Simulation summary

Q: What does hybrid DFT (HSE06) give for monoclinic Cu3RuCa2O6 [C2/m]?
A: The largest on-site spin moment is 2.191 Bohr magnetons.

Task: estimate the BEEF-vdW result for orthorhombic VNa3Se4 [Imm2] (lattice parameters set to Ag3VSe4 values).
Answer: largest on-site spin moment 0.151 Bohr magnetons